Simulation summary

reaction [TiO(H2O)5]²⁺ + C4H6O6 ⇌ [TiO(C4H6O6)(H2O)4]²⁺ + H2O in aqueous solution, ligand, in any protonation state: L-tartrate by LC-ωPBE-D3(BJ)/SMD//B3LYP-D4 with no outer waters (remark: not checked against measurements, and ωB97M-V/SMD's mean absolute error on binding constants is 8.1 log units) -> log K value for the reaction at 25 °C -2.6
gas-phase oxidative addition Ir(MeCp) + NH3 → IrH(MeCp)(NH2) by PBE0-D3(BJ)//ωB97X-D3(BJ) (remark: the same calculation in ωB97M-V missed its lab check on activation energies; strong spin-orbit coupling is left out) -> activation enthalpy at 298 K relative to the separated reactants on the singlet surface -81.4 kJ mol⁻¹
one Ne atom on ML h-BN (freestanding, no defects), at the vdW adsorption minimum by HSE06-D3(BJ) on r2SCAN+rVV10 geometries -> calculated band gap at Γ for a periodic sheet of 72 atoms 5.64 eV
surface reaction Mo(C2H5)F3_ads → MoF3_ads + C2H5_ads over Mo(110) by r2SCAN+rVV10//rev-vdW-DF2 (remark: this method puts whole depositions too far uphill) -> ΔE_rxn (species adsorbed separately) -0.28 eV
Ca2MgPd2 (space group Immm), (101) top surface, current along [11-1], single crystal with fully diffuse surfaces by r2SCAN + a Boltzmann size-effect model (remark: not checked against measurements; its bulk resistivity comes from a calculation that missed its lab check) -> film resistivity ρ at t = 5 nm, T = 295 K 24.2 μΩ·cm, film resistivity ρ at t = 10 nm, T = 295 K 16.5 μΩ·cm, film resistivity ρ at t = 20 nm, T = 295 K 12.2 μΩ·cm
single gas-phase pair of neutral V and Hf atoms, lowest electronic state found, head-on collision, vs. center-of-mass energy by scalar-relativistic MP2 (remark: not checked against measurements; lacks spin-orbit coupling, which matters here; less sure, as one determinant describes the pair poorly; far from CCSD(T), as second order isn't enough) -> minimum approach distance at an energy of 1 eV 1.531 Å, minimum approach distance at an energy of 3 eV 1.503 Å
beta-silicon nitride, N_Si, spin-polarized, total moment 0 μB at charge state -3 and 1 μB at charge state -4, not the lowest-energy structure but a metastable one at charge state -3 by HSE (remark: a lower electronic state was found; one charge is never the lowest (negative U); the same atoms are lower as another defect; an unsure charge correction; one vibration describes it poorly; from an extrapolated curve; such values missed their lab check) -> Huang-Rhys parameter for charge state -4, from the relaxed geometry of charge state -3 65
clean Si(001)-2×1 with one C atom at the nearest top-layer site of the same type, not bonded to the site, reaction SiH3CH3(g) → SiH2CH3* + H* (dissociative adsorption) at the two atoms of one dimer (bare Si and bare Si), surface cell area 2.36 nm² by r2SCAN+rVV10 -> d(Si–Si) at the TS (bond formed) 2.84 Å, transition-state interatomic distance of the H–Si bond made in the reaction 1.59 Å, transition-state interatomic distance of the Si–H bond broken in the reaction 1.74 Å, lower bound on the TS imaginary frequency 159 cm^-1